Relaxed structures from a DFT study of Al(C2H5)3 adsorbed on Al-terminated RuAl(100) precovered with 5.6 Cl per nm²

They can include metastable forms and reference structures, such as a clean host or a free molecule. Learned potentials proposed many of the starting structures, and made any amorphous part.

A slab (Al49C6Cl6H15Ru36), relaxed in rev-vdW-DF2 with the first 48 atoms held:
112
Lattice="10.7907 0 0 -4.1503 9.9606 0 0 0 30" pbc="T T F"
Al 0 0 6
Al 4.15 0.83 6
Al 8.3 1.66 6
Al 1.66 2.49 6
Al 5.81 3.32 6
Al -0.83 4.15 6
Al 3.32 4.98 6
Al 7.471 5.81 6
Al 0.83 6.64 6
Al 4.98 7.471 6
Al -1.66 8.3 6
Al 2.49 9.131 6
Ru 2.075 0.415 7.496
Ru 6.225 1.245 7.496
Ru -0.415 2.075 7.496
Ru 3.735 2.905 7.496
Ru 7.886 3.735 7.496
Ru 1.245 4.565 7.496
Ru 5.395 5.395 7.496
Ru -1.245 6.225 7.496
Ru 2.905 7.056 7.496
Ru 7.055 7.886 7.496
Ru 0.415 8.716 7.496
Ru 4.565 9.546 7.496
Al 0 0 8.993
Al 4.15 0.83 8.993
Al 8.3 1.66 8.993
Al 1.66 2.49 8.993
Al 5.81 3.32 8.993
Al -0.83 4.15 8.993
Al 3.32 4.98 8.993
Al 7.471 5.81 8.993
Al 0.83 6.64 8.993
Al 4.98 7.471 8.993
Al -1.66 8.3 8.993
Al 2.49 9.131 8.993
Ru 2.075 0.415 10.489
Ru 6.225 1.245 10.489
Ru -0.415 2.075 10.489
Ru 3.735 2.905 10.489
Ru 7.886 3.735 10.489
Ru 1.245 4.565 10.489
Ru 5.395 5.395 10.489
Ru -1.245 6.225 10.489
Ru 2.905 7.056 10.489
Ru 7.055 7.886 10.489
Ru 0.415 8.716 10.489
Ru 4.565 9.546 10.489
Al 10.781 0.017 11.984
Al 4.15 0.839 11.972
Al 8.318 1.713 12
Al 1.619 2.472 11.98
Al 5.848 3.334 12.014
Al -0.85 4.141 12.038
Al 3.326 5.009 11.967
Al 7.469 5.759 12.003
Al 0.827 6.632 11.982
Al 4.994 7.465 11.979
Al -1.642 8.295 11.97
Al 2.477 9.111 11.962
Ru 3.686 2.936 13.437
Ru 2.079 0.394 13.508
Ru 6.259 1.208 13.469
Ru 1.294 4.536 13.53
Ru -1.257 6.242 13.533
Ru 2.939 7.068 13.5
Ru 7.088 7.894 13.454
Ru 0.404 8.749 13.501
Ru 4.521 9.557 13.474
Ru -0.419 2.054 13.573
Ru 5.365 5.397 13.565
Ru 7.892 3.717 13.796
Al 7.428 5.882 14.839
Al 0.854 6.659 14.753
Al 4.174 0.894 14.852
Al 1.662 2.416 14.947
Al 5.691 3.248 14.857
Al -0.677 4.21 14.947
Al 5.016 7.532 14.887
Al 6.609 9.897 14.885
Al 8.325 1.58 14.968
Al 3.306 5.033 14.997
Al -1.632 8.322 14.972
Al 2.442 9.076 14.951
Al 8.196 3.724 16.579
H 7.979 0.812 16.836
Cl 4.912 2.146 16.786
Cl 5.74 8.62 16.837
H 0.331 3.762 16.944
H 0.295 6.34 16.956
Cl 1.677 1.936 17.088
C -0.608 4.324 17.1
Cl -1.608 8.627 17.122
Cl 2.181 8.801 17.104
H 6.003 4.994 17.232
Cl 3.285 5.25 17.164
H 7.332 6.146 17.159
C 8.128 1.804 17.334
C 7.072 5.105 17.486
C -0.257 5.694 17.672
H 7.112 1.905 17.753
H -0.972 3.718 17.955
H -1.132 6.279 17.968
H 10.153 1.441 18.15
C 9.112 1.527 18.485
H 0.424 5.594 18.532
H 8.841 0.589 18.992
C 7.207 5.08 19.023
H 9.067 2.325 19.245
H 6.84 4.122 19.423
H 8.246 5.208 19.361
H 6.609 5.881 19.486

A slab (Al49C6Cl6H15Ru36), relaxed in rev-vdW-DF2 with the first 48 atoms held:
112
Lattice="10.7907 0 0 -4.1503 9.9606 0 0 0 30" pbc="T T F"
Al 0 0 6
Al 4.15 0.83 6
Al 8.3 1.66 6
Al 1.66 2.49 6
Al 5.81 3.32 6
Al -0.83 4.15 6
Al 3.32 4.98 6
Al 7.471 5.81 6
Al 0.83 6.64 6
Al 4.98 7.471 6
Al -1.66 8.3 6
Al 2.49 9.131 6
Ru 2.075 0.415 7.496
Ru 6.225 1.245 7.496
Ru -0.415 2.075 7.496
Ru 3.735 2.905 7.496
Ru 7.886 3.735 7.496
Ru 1.245 4.565 7.496
Ru 5.395 5.395 7.496
Ru -1.245 6.225 7.496
Ru 2.905 7.056 7.496
Ru 7.055 7.886 7.496
Ru 0.415 8.716 7.496
Ru 4.565 9.546 7.496
Al 0 0 8.993
Al 4.15 0.83 8.993
Al 8.3 1.66 8.993
Al 1.66 2.49 8.993
Al 5.81 3.32 8.993
Al -0.83 4.15 8.993
Al 3.32 4.98 8.993
Al 7.471 5.81 8.993
Al 0.83 6.64 8.993
Al 4.98 7.471 8.993
Al -1.66 8.3 8.993
Al 2.49 9.131 8.993
Ru 2.075 0.415 10.489
Ru 6.225 1.245 10.489
Ru -0.415 2.075 10.489
Ru 3.735 2.905 10.489
Ru 7.886 3.735 10.489
Ru 1.245 4.565 10.489
Ru 5.395 5.395 10.489
Ru -1.245 6.225 10.489
Ru 2.905 7.056 10.489
Ru 7.055 7.886 10.489
Ru 0.415 8.716 10.489
Ru 4.565 9.546 10.489
Al 10.768 0.005 11.98
Al 4.178 0.814 11.992
Al 8.303 1.651 12.006
Al 1.667 2.469 11.97
Al 5.823 3.307 12.001
Al -0.847 4.15 11.974
Al 3.324 5.005 11.971
Al 7.457 5.794 11.961
Al 0.857 6.65 11.988
Al 4.963 7.478 11.997
Al -1.652 8.326 11.975
Al 2.472 9.131 12.022
Ru -1.257 6.259 13.441
Ru 2.073 0.415 13.498
Ru -0.393 2.117 13.524
Ru 3.738 2.91 13.499
Ru 1.25 4.523 13.46
Ru 5.391 5.396 13.498
Ru 7.065 7.886 13.502
Ru 6.26 1.255 13.588
Ru 7.894 3.714 13.553
Ru 2.899 7.078 13.605
Ru 0.404 8.676 13.581
Ru 4.528 9.537 13.554
Al 10.774 0.017 14.768
Al 4.151 0.832 14.787
Al 3.315 4.974 14.784
Al 7.475 5.799 14.756
Al -0.821 4.209 14.884
Al 0.785 6.547 14.876
Al 5.01 7.469 14.926
Al 8.356 1.662 14.996
Al 1.688 2.458 14.977
Al 5.802 3.34 14.988
Al -1.685 8.329 14.982
Al 2.443 9.145 15.092
Cl -0.121 5.343 16.811
Cl 8.797 1.713 17.134
Cl 1.921 2.328 17.134
Cl 5.665 3.7 17.137
C 2.399 9.018 17.143
Cl 5.441 7.52 17.25
H 2.148 7.936 17.239
Cl -1.903 8.361 17.15
H 3.454 9.276 17.376
H 0.392 9.789 17.529
H 2.546 5.461 17.653
H 5.859 1.013 17.773
C 1.423 9.92 17.899
C 2.855 5.778 18.668
Al 3.611 7.585 18.677
H 3.688 5.096 18.92
H 1.383 9.723 18.984
H 0.848 6.249 19.455
H 1.306 4.546 19.624
H 9.733 0.006 19.654
C 1.696 5.576 19.659
H 8.13 0.742 19.759
C 8.799 0.013 20.237
C 4.007 8.583 20.311
H 2.021 5.771 20.693
H 4.658 7.894 20.885
H 3.068 8.625 20.893
H 9.042 0.401 21.239

A slab (Al49C6Cl6H15Ru36), relaxed in rev-vdW-DF2 with the first 48 atoms held:
112
Lattice="10.7907 0 0 -4.1503 9.9606 0 0 0 30" pbc="T T F"
Al 0 0 6
Al 4.15 0.83 6
Al 8.3 1.66 6
Al 1.66 2.49 6
Al 5.81 3.32 6
Al -0.83 4.15 6
Al 3.32 4.98 6
Al 7.471 5.81 6
Al 0.83 6.64 6
Al 4.98 7.471 6
Al -1.66 8.3 6
Al 2.49 9.131 6
Ru 2.075 0.415 7.496
Ru 6.225 1.245 7.496
Ru -0.415 2.075 7.496
Ru 3.735 2.905 7.496
Ru 7.886 3.735 7.496
Ru 1.245 4.565 7.496
Ru 5.395 5.395 7.496
Ru -1.245 6.225 7.496
Ru 2.905 7.056 7.496
Ru 7.055 7.886 7.496
Ru 0.415 8.716 7.496
Ru 4.565 9.546 7.496
Al 0 0 8.993
Al 4.15 0.83 8.993
Al 8.3 1.66 8.993
Al 1.66 2.49 8.993
Al 5.81 3.32 8.993
Al -0.83 4.15 8.993
Al 3.32 4.98 8.993
Al 7.471 5.81 8.993
Al 0.83 6.64 8.993
Al 4.98 7.471 8.993
Al -1.66 8.3 8.993
Al 2.49 9.131 8.993
Ru 2.075 0.415 10.489
Ru 6.225 1.245 10.489
Ru -0.415 2.075 10.489
Ru 3.735 2.905 10.489
Ru 7.886 3.735 10.489
Ru 1.245 4.565 10.489
Ru 5.395 5.395 10.489
Ru -1.245 6.225 10.489
Ru 2.905 7.056 10.489
Ru 7.055 7.886 10.489
Ru 0.415 8.716 10.489
Ru 4.565 9.546 10.489
Al 4.158 0.831 11.989
Al 8.287 1.672 11.979
Al 1.688 2.519 11.96
Al 5.78 3.334 12.009
Al -0.851 4.153 11.979
Al 3.354 4.987 12.01
Al 7.449 5.828 12.005
Al 0.833 6.622 11.969
Al 4.983 7.437 12.008
Al -1.655 8.297 11.985
Al 2.51 9.143 11.975
Al 6.623 9.926 11.958
Ru 2.021 0.451 13.456
Ru -0.368 2.04 13.452
Ru 7.844 3.755 13.48
Ru 1.209 4.557 13.49
Ru -1.221 6.23 13.541
Ru 2.863 7.083 13.547
Ru 7.085 7.902 13.534
Ru 0.468 8.684 13.465
Ru 4.561 9.579 13.498
Ru 6.226 1.24 13.558
Ru 3.732 2.867 13.554
Ru 5.436 5.37 13.782
Al 3.237 4.967 14.786
Al 4.955 7.549 14.791
Al -1.601 8.386 14.848
Al 4.093 0.737 14.867
Al 8.363 1.712 14.851
Al -0.857 4.079 14.852
Al 7.605 5.877 14.942
Al 1.662 2.526 14.959
Al 5.772 3.186 15.002
Al 0.808 6.601 14.998
Al 2.517 9.176 14.995
Al 6.611 9.931 14.967
Al 5.726 5.248 16.629
Cl 9.137 2.926 16.785
H -2.232 6.268 16.773
Cl -0.893 9.536 16.795
H 6.376 2.313 16.851
H 4.123 7.224 17.01
Cl 1.675 2.859 17.103
Cl 6.354 9.653 17.123
C 5.907 3.247 17.236
C 7.525 6.186 17.185
Cl 0.548 6.352 17.156
H 7.177 7.234 17.239
Cl 2.637 9.539 17.152
H 3.297 5.73 17.307
C 4.262 6.243 17.525
H 4.086 2.126 17.717
H 6.776 3.614 17.812
C 4.801 2.797 18.203
H 4.214 3.634 18.605
H 8.341 4.729 18.626
C 7.776 5.67 18.624
C 4.328 6.557 19.027
H 5.246 2.251 19.05
H 6.846 5.517 19.193
H -2.416 6.413 19.174
H 5.182 7.212 19.256
H 3.415 7.08 19.35
H 4.427 5.647 19.639

A slab (Al49C6Cl6H15Ru36), relaxed in rev-vdW-DF2 with the first 48 atoms held:
112
Lattice="10.7907 0 0 -4.1503 9.9606 0 0 0 30" pbc="T T F"
Al 0 0 6
Al 4.15 0.83 6
Al 8.3 1.66 6
Al 1.66 2.49 6
Al 5.81 3.32 6
Al -0.83 4.15 6
Al 3.32 4.98 6
Al 7.471 5.81 6
Al 0.83 6.64 6
Al 4.98 7.471 6
Al -1.66 8.3 6
Al 2.49 9.131 6
Ru 2.075 0.415 7.496
Ru 6.225 1.245 7.496
Ru -0.415 2.075 7.496
Ru 3.735 2.905 7.496
Ru 7.886 3.735 7.496
Ru 1.245 4.565 7.496
Ru 5.395 5.395 7.496
Ru -1.245 6.225 7.496
Ru 2.905 7.056 7.496
Ru 7.055 7.886 7.496
Ru 0.415 8.716 7.496
Ru 4.565 9.546 7.496
Al 0 0 8.993
Al 4.15 0.83 8.993
Al 8.3 1.66 8.993
Al 1.66 2.49 8.993
Al 5.81 3.32 8.993
Al -0.83 4.15 8.993
Al 3.32 4.98 8.993
Al 7.471 5.81 8.993
Al 0.83 6.64 8.993
Al 4.98 7.471 8.993
Al -1.66 8.3 8.993
Al 2.49 9.131 8.993
Ru 2.075 0.415 10.489
Ru 6.225 1.245 10.489
Ru -0.415 2.075 10.489
Ru 3.735 2.905 10.489
Ru 7.886 3.735 10.489
Ru 1.245 4.565 10.489
Ru 5.395 5.395 10.489
Ru -1.245 6.225 10.489
Ru 2.905 7.056 10.489
Ru 7.055 7.886 10.489
Ru 0.415 8.716 10.489
Ru 4.565 9.546 10.489
Al 10.78 0.018 11.979
Al 4.175 0.859 11.957
Al 8.277 1.674 12.005
Al 1.643 2.498 11.979
Al 5.842 3.331 12.008
Al -0.854 4.173 12.01
Al 3.317 4.957 11.975
Al 7.478 5.777 12.01
Al 0.833 6.633 11.989
Al 4.999 7.475 11.969
Al -1.676 8.264 11.96
Al 2.496 9.127 11.985
Ru 2.126 0.385 13.452
Ru 6.222 1.212 13.534
Ru -0.449 2.106 13.48
Ru 3.702 2.896 13.497
Ru 5.354 5.424 13.547
Ru 2.955 7.019 13.466
Ru 7.049 7.922 13.49
Ru 0.361 8.752 13.456
Ru 4.57 9.522 13.541
Ru 1.251 4.566 13.558
Ru -1.21 6.243 13.554
Ru 7.925 3.708 13.783
Al 5.728 3.313 14.79
Al 7.451 5.893 14.787
Al 2.435 9.043 14.848
Al 0.056 0.052 14.852
Al 8.29 1.511 14.942
Al 1.637 2.412 14.851
Al 0.894 6.729 14.867
Al 4.167 0.868 14.967
Al -0.72 4.237 15.002
Al 3.289 4.938 14.996
Al 5.008 7.507 14.998
Al -1.692 8.285 14.959
Al 8.149 3.49 16.628
H 8.291 0.484 16.773
Cl 0.815 1.229 16.785
H 0.32 4.007 16.848
Cl 1.646 7.948 16.795
H 5.713 4.225 17.014
Cl 4.324 1.214 17.123
Cl -1.99 8.142 17.104
H 6.871 1.391 17.241
C 7.973 1.47 17.187
C -0.721 4.087 17.234
Cl 3.003 4.688 17.153
Cl 5.138 7.847 17.155
H 6.784 5.554 17.311
C 6.674 4.467 17.527
H -0.375 6.198 17.717
H -0.731 3.144 17.81
C -0.72 5.279 18.203
H 9.633 1.268 18.626
C 8.547 1.433 18.625
H -1.714 5.503 18.613
C 6.413 4.285 19.029
H -0.039 5.074 19.045
H 8.09 0.595 19.174
H 8.335 2.349 19.196
H 6.128 3.246 19.256
H 5.585 4.932 19.357
H 7.294 4.535 19.639

A slab (Al49C6Cl6H15Ru36), relaxed in rev-vdW-DF2 with the first 48 atoms held:
112
Lattice="10.7907 0 0 -4.1503 9.9606 0 0 0 30" pbc="T T F"
Al 0 0 6
Al 4.15 0.83 6
Al 8.3 1.66 6
Al 1.66 2.49 6
Al 5.81 3.32 6
Al -0.83 4.15 6
Al 3.32 4.98 6
Al 7.471 5.81 6
Al 0.83 6.64 6
Al 4.98 7.471 6
Al -1.66 8.3 6
Al 2.49 9.131 6
Ru 2.075 0.415 7.496
Ru 6.225 1.245 7.496
Ru -0.415 2.075 7.496
Ru 3.735 2.905 7.496
Ru 7.886 3.735 7.496
Ru 1.245 4.565 7.496
Ru 5.395 5.395 7.496
Ru -1.245 6.225 7.496
Ru 2.905 7.056 7.496
Ru 7.055 7.886 7.496
Ru 0.415 8.716 7.496
Ru 4.565 9.546 7.496
Al 0 0 8.993
Al 4.15 0.83 8.993
Al 8.3 1.66 8.993
Al 1.66 2.49 8.993
Al 5.81 3.32 8.993
Al -0.83 4.15 8.993
Al 3.32 4.98 8.993
Al 7.471 5.81 8.993
Al 0.83 6.64 8.993
Al 4.98 7.471 8.993
Al -1.66 8.3 8.993
Al 2.49 9.131 8.993
Ru 2.075 0.415 10.489
Ru 6.225 1.245 10.489
Ru -0.415 2.075 10.489
Ru 3.735 2.905 10.489
Ru 7.886 3.735 10.489
Ru 1.245 4.565 10.489
Ru 5.395 5.395 10.489
Ru -1.245 6.225 10.489
Ru 2.905 7.056 10.489
Ru 7.055 7.886 10.489
Ru 0.415 8.716 10.489
Ru 4.565 9.546 10.489
Al 4.145 0.844 11.976
Al 8.284 1.687 11.971
Al 1.654 2.488 11.977
Al 5.826 3.331 11.985
Al -0.817 4.13 11.979
Al 3.331 4.972 11.983
Al 7.43 5.826 12.005
Al 0.801 6.641 11.977
Al 4.995 7.464 12.002
Al -1.675 8.287 12.001
Al 2.514 9.128 11.972
Al -4.115 9.942 11.993
Ru 2.102 0.385 13.54
Ru 6.21 1.203 13.54
Ru -0.416 2.047 13.512
Ru 3.735 2.908 13.49
Ru 7.908 3.781 13.545
Ru 1.25 4.601 13.536
Ru -1.287 6.18 13.491
Ru 2.866 7.019 13.487
Ru 0.448 8.756 13.481
Ru 4.606 9.57 13.468
Ru 5.367 5.423 13.583
Ru 7.055 7.889 13.625
Al 8.284 1.677 14.78
Al 1.668 2.485 14.764
Al 5.808 3.311 14.757
Al -0.79 4.114 14.914
Al 0.75 6.684 14.872
Al 4.898 7.527 14.893
Al -1.584 8.253 14.88
Al 2.562 9.092 14.883
Al 0.044 0.012 15.012
Al 4.139 0.866 14.992
Al 3.309 4.948 15
Al 7.415 5.827 15.066
Cl -0.275 7.504 16.854
Cl 3.567 8.39 16.86
H 7.419 4.526 17.114
C 7.521 5.63 17.118
Cl 0.169 0.173 17.187
Cl 4.088 1.044 17.157
Cl -0.408 3.9 17.227
Cl 3.175 4.779 17.171
H -2.227 5.997 17.216
H 8.35 1.752 17.419
H 6.693 2.462 17.392
H 5.478 6.066 17.731
H 6.594 7.455 17.846
C 7.46 1.995 18.038
C 6.503 6.368 17.99
H 7.03 1.033 18.355
Al 8.749 4.589 18.749
H 6.612 6.189 19.077
C 7.838 2.906 19.209
H 0.816 5.906 19.258
H -1.489 6.932 19.615
H 6.936 3.127 19.808
H 8.52 2.365 19.891
C -1.265 5.912 19.973
C 0.252 5.755 20.191
H 0.514 4.753 20.565
H -1.793 5.814 20.939
H 0.632 6.484 20.924

A slab (Al49C6Cl6H15Ru36), relaxed in rev-vdW-DF2 with the first 48 atoms held:
112
Lattice="10.7907 0 0 -4.1503 9.9606 0 0 0 30" pbc="T T F"
Al 0 0 6
Al 4.15 0.83 6
Al 8.3 1.66 6
Al 1.66 2.49 6
Al 5.81 3.32 6
Al -0.83 4.15 6
Al 3.32 4.98 6
Al 7.471 5.81 6
Al 0.83 6.64 6
Al 4.98 7.471 6
Al -1.66 8.3 6
Al 2.49 9.131 6
Ru 2.075 0.415 7.496
Ru 6.225 1.245 7.496
Ru -0.415 2.075 7.496
Ru 3.735 2.905 7.496
Ru 7.886 3.735 7.496
Ru 1.245 4.565 7.496
Ru 5.395 5.395 7.496
Ru -1.245 6.225 7.496
Ru 2.905 7.056 7.496
Ru 7.055 7.886 7.496
Ru 0.415 8.716 7.496
Ru 4.565 9.546 7.496
Al 0 0 8.993
Al 4.15 0.83 8.993
Al 8.3 1.66 8.993
Al 1.66 2.49 8.993
Al 5.81 3.32 8.993
Al -0.83 4.15 8.993
Al 3.32 4.98 8.993
Al 7.471 5.81 8.993
Al 0.83 6.64 8.993
Al 4.98 7.471 8.993
Al -1.66 8.3 8.993
Al 2.49 9.131 8.993
Ru 2.075 0.415 10.489
Ru 6.225 1.245 10.489
Ru -0.415 2.075 10.489
Ru 3.735 2.905 10.489
Ru 7.886 3.735 10.489
Ru 1.245 4.565 10.489
Ru 5.395 5.395 10.489
Ru -1.245 6.225 10.489
Ru 2.905 7.056 10.489
Ru 7.055 7.886 10.489
Ru 0.415 8.716 10.489
Ru 4.565 9.546 10.489
Al 4.147 0.849 11.987
Al 8.268 1.673 11.964
Al 1.688 2.484 11.979
Al 5.765 3.335 12.027
Al -0.839 4.175 11.952
Al 3.367 4.938 12.014
Al 7.441 5.857 12.026
Al 0.813 6.622 11.969
Al 5.027 7.457 12.019
Al -1.668 8.282 11.991
Al 2.509 9.136 11.963
Al 6.648 9.937 11.97
Ru 2.079 0.406 13.443
Ru 2.914 7.037 13.431
Ru 6.189 1.207 13.502
Ru -0.451 2.076 13.459
Ru 7.859 3.773 13.464
Ru 1.257 4.519 13.462
Ru 0.465 8.688 13.493
Ru 4.596 9.596 13.485
Ru -1.239 6.259 13.553
Ru 3.722 2.884 13.711
Ru 5.392 5.403 13.692
Ru 7.062 7.923 13.662
Al -0.844 4.158 14.725
Al 8.234 1.712 14.85
Al 0.039 0.077 14.912
Al 4.112 0.739 14.92
Al 1.592 2.414 14.904
Al 5.871 3.261 14.947
Al 0.872 6.58 14.865
Al 4.916 7.547 14.924
Al -1.596 8.359 14.919
Al 2.566 9.089 14.853
Al 3.247 5.017 14.951
Al 7.506 5.831 15.002
Cl 3.739 8.502 16.846
Cl 0.639 1.371 16.869
Cl 7.146 2.335 16.852
Cl 1.769 5.729 16.857
Cl -0.655 9.433 16.881
H 5.217 4.742 17.177
Cl 8.069 5.88 17.19
H 3.263 3.393 18.119
C 4.947 4.832 18.255
H 4.294 5.722 18.309
H 6.774 8.325 18.336
H -1.401 3.511 18.558
H 4.798 2.675 18.653
C 4.178 3.584 18.711
Al 6.668 5.233 19.213
H 5.267 8.195 19.262
C 6.363 8.238 19.358
C 9.234 3.703 19.632
H 7.274 2.769 19.751
H 3.852 3.677 19.759
H -1.054 4.657 19.862
H 6.603 9.183 19.875
C 7.738 3.742 19.987
C 6.911 7.005 20.086
H -1.016 2.912 20.179
H -2.794 7.123 20.268
H 7.635 3.856 21.084
H 6.458 6.937 21.093

A slab (Al49C6Cl6H15Ru36), relaxed in rev-vdW-DF2 with the first 48 atoms held:
112
Lattice="10.7907 0 0 -4.1503 9.9606 0 0 0 30" pbc="T T F"
Al 0 0 6
Al 4.15 0.83 6
Al 8.3 1.66 6
Al 1.66 2.49 6
Al 5.81 3.32 6
Al -0.83 4.15 6
Al 3.32 4.98 6
Al 7.47 5.81 6
Al 0.83 6.64 6
Al 4.98 7.47 6
Al -1.66 8.3 6
Al 2.49 9.131 6
Ru 2.075 0.415 7.496
Ru 6.225 1.245 7.496
Ru -0.415 2.075 7.496
Ru 3.735 2.905 7.496
Ru 7.886 3.735 7.496
Ru 1.245 4.565 7.496
Ru 5.395 5.395 7.496
Ru -1.245 6.225 7.496
Ru 2.905 7.056 7.496
Ru 7.056 7.886 7.496
Ru 0.415 8.716 7.496
Ru 4.565 9.546 7.496
Al 0 0 8.993
Al 4.15 0.83 8.993
Al 8.3 1.66 8.993
Al 1.66 2.49 8.993
Al 5.81 3.32 8.993
Al -0.83 4.15 8.993
Al 3.32 4.98 8.993
Al 7.47 5.81 8.993
Al 0.83 6.64 8.993
Al 4.98 7.47 8.993
Al -1.66 8.3 8.993
Al 2.49 9.131 8.993
Ru 2.075 0.415 10.489
Ru 6.225 1.245 10.489
Ru -0.415 2.075 10.489
Ru 3.735 2.905 10.489
Ru 7.886 3.735 10.489
Ru 1.245 4.565 10.489
Ru 5.395 5.395 10.489
Ru -1.245 6.225 10.489
Ru 2.905 7.056 10.489
Ru 7.056 7.886 10.489
Ru 0.415 8.716 10.489
Ru 4.565 9.546 10.489
Al 0.001 0.005 11.987
Al 4.133 0.819 11.966
Al 8.302 1.684 11.991
Al 1.657 2.494 11.982
Al 5.818 3.338 11.996
Al -0.834 4.15 11.976
Al 3.354 4.95 11.989
Al 7.439 5.844 12.014
Al 0.807 6.634 11.951
Al 5.004 7.455 12.012
Al -1.674 8.302 11.999
Al 2.516 9.115 11.966
Ru 2.045 0.444 13.507
Ru 6.2 1.194 13.495
Ru 3.779 2.855 13.516
Ru 7.884 3.779 13.494
Ru 1.246 4.563 13.473
Ru 2.907 7.002 13.468
Ru 0.455 8.713 13.471
Ru 4.583 9.581 13.493
Ru -0.415 2.077 13.578
Ru -1.277 6.247 13.552
Ru 7.046 7.934 13.594
Ru 5.383 5.386 13.664
Al 0.823 6.632 14.746
Al -0.836 4.161 14.827
Al 4.109 0.753 14.898
Al 8.247 1.697 14.879
Al 1.697 2.54 14.9
Al 5.882 3.26 14.907
Al 3.292 4.889 14.918
Al 4.918 7.52 14.915
Al -1.615 8.373 14.9
Al 2.561 9.062 14.866
Al -0.009 0.036 15.023
Al 7.457 5.86 14.984
Cl 7.034 2.288 16.838
Cl 2.572 3.719 16.872
H -1.415 4.047 16.947
Cl 3.592 8.25 16.86
Cl -0.668 9.571 16.87
Cl -0.07 0.327 17.178
Cl 7.623 6.458 17.16
H -0.052 3.333 17.858
C -0.832 4.107 17.912
H 5.41 4.354 17.923
H -0.342 5.095 17.918
C 5.556 4.539 19.005
H 8.669 2.869 19.123
C 9.004 3.92 19.095
H 4.887 5.388 19.243
Al 7.434 5.158 19.28
H 6.501 8.225 19.449
H 5.769 2.429 19.584
H 4.09 2.996 19.598
C 5.131 3.299 19.806
H -1.185 4.063 20.013
H -2.086 7.165 20.225
C 7.724 6.719 20.478
C 6.628 7.792 20.454
H 5.651 7.379 20.751
H 5.198 3.478 20.891
H 6.844 8.63 21.138
H 7.844 6.323 21.505

A slab (Al48Cl6Ru36), relaxed in rev-vdW-DF2 with the first 48 atoms held:
90
Lattice="10.7907 0 0 -4.1503 9.9606 0 0 0 30" pbc="T T F"
Al 0 0 6
Al 4.15 0.83 6
Al 8.3 1.66 6
Al 1.66 2.49 6
Al 5.81 3.32 6
Al -0.83 4.15 6
Al 3.32 4.98 6
Al 7.471 5.81 6
Al 0.83 6.64 6
Al 4.98 7.471 6
Al -1.66 8.3 6
Al 2.49 9.131 6
Ru 2.075 0.415 7.496
Ru 6.225 1.245 7.496
Ru -0.415 2.075 7.496
Ru 3.735 2.905 7.496
Ru 7.886 3.735 7.496
Ru 1.245 4.565 7.496
Ru 5.395 5.395 7.496
Ru -1.245 6.225 7.496
Ru 2.905 7.056 7.496
Ru 7.055 7.886 7.496
Ru 0.415 8.716 7.496
Ru 4.565 9.546 7.496
Al 0 0 8.993
Al 4.15 0.83 8.993
Al 8.3 1.66 8.993
Al 1.66 2.49 8.993
Al 5.81 3.32 8.993
Al -0.83 4.15 8.993
Al 3.32 4.98 8.993
Al 7.471 5.81 8.993
Al 0.83 6.64 8.993
Al 4.98 7.471 8.993
Al -1.66 8.3 8.993
Al 2.49 9.131 8.993
Ru 2.075 0.415 10.489
Ru 6.225 1.245 10.489
Ru -0.415 2.075 10.489
Ru 3.735 2.905 10.489
Ru 7.886 3.735 10.489
Ru 1.245 4.565 10.489
Ru 5.395 5.395 10.489
Ru -1.245 6.225 10.489
Ru 2.905 7.056 10.489
Ru 7.055 7.886 10.489
Ru 0.415 8.716 10.489
Ru 4.565 9.546 10.489
Al 4.147 0.845 11.986
Al 8.289 1.672 11.962
Al 1.661 2.491 11.985
Al 5.81 3.327 11.983
Al -0.816 4.13 11.982
Al 3.317 4.967 11.992
Al 7.431 5.83 11.982
Al 0.817 6.642 11.975
Al 4.992 7.46 12.001
Al -1.672 8.299 12.003
Al 2.511 9.127 11.977
Al -4.109 9.951 11.994
Ru 6.222 1.21 13.541
Ru -0.411 2.056 13.505
Ru 3.735 2.909 13.51
Ru 7.893 3.752 13.501
Ru -1.259 6.192 13.465
Ru 2.867 7.021 13.497
Ru 0.449 8.751 13.493
Ru 4.608 9.562 13.465
Ru 2.112 0.389 13.564
Ru 1.225 4.597 13.561
Ru 5.348 5.416 13.584
Ru 7.051 7.913 13.614
Al 8.305 1.668 14.775
Al 1.661 2.491 14.789
Al 5.813 3.309 14.789
Al 7.458 5.813 14.796
Al 0.754 6.686 14.9
Al 4.9 7.526 14.912
Al -1.588 8.248 14.914
Al 2.566 9.093 14.892
Al 0.044 0.031 15.018
Al 4.159 0.863 15.004
Al -0.83 4.11 14.978
Al 3.284 4.948 15.014
Cl -0.395 7.468 16.838
Cl 3.64 8.383 16.844
Cl 4.396 1.065 17.147
Cl -1.1 3.904 17.124
Cl 0.214 0.136 17.172
Cl 3.171 4.805 17.168
